Simulation summary

Si, substitutional Zn, charge -1, spin 1/2, about Cs symmetry, nucleus: Si with 3 Si at 2.33 to 2.36 Å and 1 Zn at 2.36 Å, 3.87 Å from the atom with the most spin, mean of 2 alike by HSE06 => local spin population from Voronoi analysis 0.039 electrons, site-projected net spin of s character (PAW sphere) 0.002 electrons, PAW-sphere p spin population of the atom 0.015 electrons, d contribution to the site's PAW-sphere spin magnetisation 0.002 electrons